We ran r²SCAN-D4//ωB97X-D3(BJ) on the gas-phase dissociative electron attachment e⁻ + AgCl(N2) → Ag(N2) + Cl⁻ (remark: not checked against measurements; a ligand is only loosely held, with no true bond) and found that its minimum energy thermochemically required for the reaction at 0 K is 0.28 eV. When the IrF₂Cl + Cl⁺ + 2e⁻ channel in the electron ionization of gas-phase IrF₂Cl₂ is calculated with CCSD(T)//ωB97X-D3(BJ) (remark: not checked against measurements), the minimum energy thermochemically required for the reaction at 0 K is 15.36 eV. We ran CCSD(T)//ωB97X-D3(BJ) on the electron-attachment-induced cleavage of vapor-phase CF₃I into neutral CF₃ and the atomic iodine anion (remark: not checked against measurements) and found that its minimum energy thermochemically required for the reaction at 0 K is -0.70 eV. When electron-impact ion-pair formation from gas-phase ReO₂Cl giving ReO₂⁺ and Cl⁻ is calculated with r²SCAN-D4//ωB97X-D3(BJ) (remark: not checked against measurements; a ground state's spin is unsure), the minimum energy thermochemically required for the reaction at 0 K is 10.41 eV.